Computed values

* K2TlNpO5 (Immm): r2SCAN shifted to the HSE06 gap + spin-orbit coupling calculated onset–gap separation (E_onset − E_gap) 0.33 eV, direct absorption edge (α = 10 μm⁻¹) 3.96 eV, direct-transition absorption coefficient α(589 nm) 0.00 per μm, ideal solar cell efficiency for a 0.5 μm thick absorber with direct absorption only 8.0 %
* CuScSe₂ (C2/m, monoclinic): r2SCAN shifted to the HSE06 gap calculated onset–gap separation (E_onset − E_gap) 0.54 eV, direct absorption edge (α = 10 μm⁻¹) 2.30 eV, direct-transition absorption coefficient α(589 nm) 1.2 per μm, ideal solar cell efficiency for a 0.5 μm thick absorber with direct absorption only 18.2 %
* NaV3O6 (P-1): r2SCAN+U shifted to the HSE06 gap calculated onset–gap separation (E_onset − E_gap) 0.14 eV, direct absorption edge (α = 10 μm⁻¹) 1.79 eV, direct-transition absorption coefficient α(589 nm) 28 per μm, ideal solar cell efficiency for a 0.5 μm thick absorber with direct absorption only 25.8 %
* Ba₅O₂P₂ (Fmmm, orthorhombic): r2SCAN+rVV10 shifted to the HSE06 gap calculated onset–gap separation (E_onset − E_gap) 0.15 eV, direct absorption edge (α = 10 μm⁻¹) 2.23 eV, direct-transition absorption coefficient α(589 nm) 9.8 per μm, ideal solar cell efficiency for a 0.5 μm thick absorber with direct absorption only 27.6 %
* Ba₈Cl₄P₃Rh (R3̄m, rhombohedral): r2SCAN+rVV10 shifted to the HSE06 gap calculated onset–gap separation (E_onset − E_gap) 0.16 eV, direct absorption edge (α = 10 μm⁻¹) 2.11 eV, direct-transition absorption coefficient α(589 nm) 9.4 per μm, ideal solar cell efficiency for a 0.5 μm thick absorber with direct absorption only 20.6 %
* CrWO3 (P21/c): r2SCAN+U shifted to the HSE06 gap calculated onset–gap separation (E_onset − E_gap) 0.08 eV, direct absorption edge (α = 10 μm⁻¹) 1.96 eV, direct-transition absorption coefficient α(589 nm) 7.9 per μm, ideal solar cell efficiency for a 0.5 μm thick absorber with direct absorption only 29.2 %
* BaGa₂Sb₂ (Pnma, orthorhombic): r2SCAN+rVV10 shifted to the HSE06 gap calculated onset–gap separation (E_onset − E_gap) 0.09 eV, direct absorption edge (α = 10 μm⁻¹) 1.48 eV, direct-transition absorption coefficient α(589 nm) 22 per μm, ideal solar cell efficiency for a 0.5 μm thick absorber with direct absorption only 11.0 %
* ClLaTe (Pnma, orthorhombic): r2SCAN+rVV10 shifted to the HSE06 gap calculated onset–gap separation (E_onset − E_gap) 0.84 eV, direct absorption edge (α = 10 μm⁻¹) 2.80 eV, direct-transition absorption coefficient α(589 nm) 0.18 per μm, ideal solar cell efficiency for a 0.5 μm thick absorber with direct absorption only 10.9 %
* Br₇ClNb₃ (P3m1, trigonal): r2SCAN+rVV10 shifted to the HSE06 gap calculated onset–gap separation (E_onset − E_gap) 0.08 eV, direct absorption edge (α = 10 μm⁻¹) 1.51 eV, direct-transition absorption coefficient α(589 nm) 7.6 per μm, ideal solar cell efficiency for a 0.5 μm thick absorber with direct absorption only 24.2 %
* P₃ScZn₃ (P6₃/mmc, hexagonal): r2SCAN shifted to the HSE06 gap calculated onset–gap separation (E_onset − E_gap) 0.70 eV, direct absorption edge (α = 10 μm⁻¹) 2.13 eV, direct-transition absorption coefficient α(589 nm) 9.0 per μm, ideal solar cell efficiency for a 0.5 μm thick absorber with direct absorption only 13.0 %
* Br₈CrKSn₂ (P1̄, triclinic): r2SCAN+U+rVV10 shifted to the HSE06 gap calculated onset–gap separation (E_onset − E_gap) 0.23 eV, direct absorption edge (α = 10 μm⁻¹) 3.33 eV, direct-transition absorption coefficient α(589 nm) 0.00 per μm, ideal solar cell efficiency for a 0.5 μm thick absorber with direct absorption only 10.3 %
* distorted perovskite calcium hafnium sulfide: r2SCAN shifted to the HSE06 gap calculated onset–gap separation (E_onset − E_gap) 0.15 eV, direct absorption edge (α = 10 μm⁻¹) 2.73 eV, direct-transition absorption coefficient α(589 nm) 0.00 per μm, ideal solar cell efficiency for a 0.5 μm thick absorber with direct absorption only 12.6 %
* Cl₆HIrK (P1, triclinic): r2SCAN+rVV10 shifted to the HSE06 gap calculated onset–gap separation (E_onset − E_gap) 0.34 eV, direct absorption edge (α = 10 μm⁻¹) 1.94 eV, direct-transition absorption coefficient α(589 nm) 25 per μm, ideal solar cell efficiency for a 0.5 μm thick absorber with direct absorption only 22.3 %
* GdSSeTl (R3m, rhombohedral): r2SCAN+rVV10 shifted to the HSE06 gap calculated onset–gap separation (E_onset − E_gap) 0.90 eV, direct absorption edge (α = 10 μm⁻¹) 3.38 eV, direct-transition absorption coefficient α(589 nm) 0.0077 per μm, ideal solar cell efficiency for a 0.5 μm thick absorber with direct absorption only 5.2 %
* Rb2VIBr5 (Imm2): r2SCAN+U+rVV10 shifted to the HSE06 gap calculated onset–gap separation (E_onset − E_gap) 0.25 eV, direct absorption edge (α = 10 μm⁻¹) 1.72 eV, direct-transition absorption coefficient α(589 nm) 9.4 per μm, ideal solar cell efficiency for a 0.5 μm thick absorber with direct absorption only 25.5 %
* KS₄Sc₂Tl (P6̄m2, hexagonal): r2SCAN shifted to the HSE06 gap calculated onset–gap separation (E_onset − E_gap) 1.22 eV, direct absorption edge (α = 10 μm⁻¹) 3.67 eV, direct-transition absorption coefficient α(589 nm) 0.00 per μm, ideal solar cell efficiency for a 0.5 μm thick absorber with direct absorption only 1.2 %
* AlBa₂GaTe₅ (Cmc2₁, orthorhombic): r2SCAN+rVV10 shifted to the HSE06 gap calculated onset–gap separation (E_onset − E_gap) 0.36 eV, direct absorption edge (α = 10 μm⁻¹) 2.40 eV, direct-transition absorption coefficient α(589 nm) 4.9 per μm, ideal solar cell efficiency for a 0.5 μm thick absorber with direct absorption only 24.5 %
* Br₃InPb (P2₁/m, monoclinic): r2SCAN shifted to the HSE06 gap + spin-orbit coupling calculated onset–gap separation (E_onset − E_gap) 0.03 eV, direct absorption edge (α = 10 μm⁻¹) 2.86 eV, direct-transition absorption coefficient α(589 nm) 0.00 per μm, ideal solar cell efficiency for a 0.5 μm thick absorber with direct absorption only 13.8 %
* CsBaFe2Br8 (P1): r2SCAN+U+rVV10 shifted to the HSE06 gap calculated onset–gap separation (E_onset − E_gap) 0.09 eV, direct absorption edge (α = 10 μm⁻¹) 3.13 eV, direct-transition absorption coefficient α(589 nm) 0.18 per μm, ideal solar cell efficiency for a 0.5 μm thick absorber with direct absorption only 14.2 %
* europium(II) tungstate (I4₁/a, tetragonal): r2SCAN shifted to the HSE06 gap calculated onset–gap separation (E_onset − E_gap) 0.07 eV, direct absorption edge (α = 10 μm⁻¹) 1.82 eV, direct-transition absorption coefficient α(589 nm) 33 per μm, ideal solar cell efficiency for a 0.5 μm thick absorber with direct absorption only 25.1 %
* BaLaNO (R3m, rhombohedral): r2SCAN shifted to the HSE06 gap calculated onset–gap separation (E_onset − E_gap) 0.18 eV, direct absorption edge (α = 10 μm⁻¹) 2.73 eV, direct-transition absorption coefficient α(589 nm) 0.37 per μm, ideal solar cell efficiency for a 0.5 μm thick absorber with direct absorption only 18.2 %
* BiI₆KSn (P312, trigonal): r2SCAN shifted to the HSE06 gap + spin-orbit coupling calculated onset–gap separation (E_onset − E_gap) 0.15 eV, direct absorption edge (α = 10 μm⁻¹) 2.55 eV, direct-transition absorption coefficient α(589 nm) 3.7 per μm, ideal solar cell efficiency for a 0.5 μm thick absorber with direct absorption only 24.5 %
* Am₂NbO₇Sc (Imma, orthorhombic): r2SCAN shifted to the HSE06 gap calculated onset–gap separation (E_onset − E_gap) 0.21 eV, direct absorption edge (α = 10 μm⁻¹) 3.02 eV, direct-transition absorption coefficient α(589 nm) 0.00 per μm, ideal solar cell efficiency for a 0.5 μm thick absorber with direct absorption only 8.0 %
* AsBe₂P₃Sn₂ (C2, monoclinic): r2SCAN shifted to the HSE06 gap calculated onset–gap separation (E_onset − E_gap) 0.88 eV, direct absorption edge (α = 10 μm⁻¹) 2.73 eV, direct-transition absorption coefficient α(589 nm) 0.068 per μm, ideal solar cell efficiency for a 0.5 μm thick absorber with direct absorption only 9.5 %